Calculated properties

Q: What does r2SCAN+rVV10 give for tetragonal (P42/nmc) ZrO2 with Nd on 18.8% of the cation sites and compensating vacancies on 4.69% of the O sites (stress-free, one quasi-random Zr26Nd6O61 cell) (remark: the tetragonal cell is distorted, and is tetragonal only on average; nearer to cubic than to tetragonal)?
A: The density is 6.259 g/cm³ and the effective polar phonon frequency is 245 cm-1.

Task: estimate the DFT-PBEsol result for a random distribution of aluminum vacancies in ScAl (Pm-3m, no. 221) (Al-site fraction 12%, overall site fraction 6.1/100).
Answer: density 3.08 g/cm³ and volume change from the perfect crystal with as many sites (uncertain by 0.5 points or more) -1.7 %

Q: What does r2SCAN+rVV10 give for monoclinic ZrO$_2$ (P21/c) with uncompensated O vacancies on 1.56% of O sites (Zr$_{32}$O$_{63}$ cell, energetically most favorable orientation of this phase when held to the polar phase's (111) plane at +2% equibiaxial strain)?
A: The density is 6.019 g/cm³ and the effective polar phonon frequency is 342 cm-1.

Q: What does DFT-PBEsol give for site-exchange disorder in RhAl (Pm-3m, no. 221) (S$_{LRO}$ = 0.51, versus 1 for the ordered crystal and 0 for random site occupancy) (remark: the lattice partly rebuilt itself on relaxing; a cell changed shape, which a film might not allow; not fully relaxed)?
A: The density is 7.78 g/cm³ and the volume change from the perfect crystal with as many sites (uncertain by 0.5 points or more) is 5.7 %.

Task: estimate the r2SCAN+rVV10 result for Sc-substituted wurtzite AlN (27.1% cation-site substitution) ((0001)-oriented film at -1% biaxial strain, single Al$_{35}$Sc$_{13}$N$_{48}$ special quasirandom structure).
Answer: density 3.402 g/cm³, effective polar phonon frequency (perpendicular to c) 634 cm-1 and effective polar phonon frequency (along c) 537 cm-1

Q: What does r2SCAN+rVV10 give for Lu-substituted wurtzite AlN (16.7% cation-site substitution) ((0001)-oriented film at +1% biaxial strain, single Al$_{40}$Lu$_8$N$_{48}$ special quasirandom structure)?
A: The density is 4.796 g/cm³, the effective polar phonon frequency (perpendicular to c) is 612 cm-1 and the effective polar phonon frequency (along c) is 528 cm-1.

Task: estimate the r2SCAN+rVV10 result for wurtzite AlN alloyed with Ca and Zr at 16.7% and 16.7% of the cation sites, respectively ((0001)-oriented film at 0% biaxial strain, single Al$_{32}$Ca$_8$Zr$_8$N$_{48}$ special quasirandom structure).
Answer: density 3.674 g/cm³, effective polar phonon frequency (perpendicular to c) 555 cm-1 and effective polar phonon frequency (along c) 459 cm-1

Q: What does r2SCAN+rVV10 give for Ta,N-codoped polar orthorhombic HfO$_2$ (Pca2₁) with Ta on 12.5% of cation sites and N on 6.25% of anion sites (fully relaxed, single Hf$_{28}$Ta$_4$O$_{60}$N$_4$ SQS)?
A: The density is 10.637 g/cm³ and the effective polar phonon frequency is 313 cm-1.

Task: estimate the r2SCAN+rVV10 result for polar orthorhombic (Pca21) HfO$_2$ with Ti on 6.25% of the cation sites ((001)-oriented film at +2% biaxial strain, single Hf$_{30}$Ti$_2$O$_{64}$ special quasirandom structure).
Answer: density 9.931 g/cm³ and effective polar phonon frequency 279 cm-1

Q: What does r2SCAN+rVV10 give for tetragonal (P42/nmc) HfO2 with V on 6.25% of the cation sites and N on 3.12% of the anion sites (stress-free, one quasi-random Hf30V2O62N2 cell) (remark: the tetragonal cell is distorted, and is tetragonal only on average)?
A: The density is 10.179 g/cm³ and the effective polar phonon frequency is 109 cm-1.

Task: estimate the DFT-PBEsol result for random substitution of molybdenum by silicon in MoSi$_2$ (I4/mmm, no. 139) (Mo-site fraction 17%, overall site fraction 5.8/100).
Answer: density 5.74 g/cm³ and volume change from the perfect crystal with as many sites (uncertain by 0.5 points or more) 1.9 %

Task: estimate the r2SCAN+rVV10 result for t-phase HfO$_2$ (space group P42/nmc) with 9.38 cation% Si (fully relaxed, single Hf$_{29}$Si$_3$O$_{64}$ SQS) (remark: the tetragonal cell is distorted, and is tetragonal only on average).
Answer: density 9.949 g/cm³ and effective polar phonon frequency 246 cm-1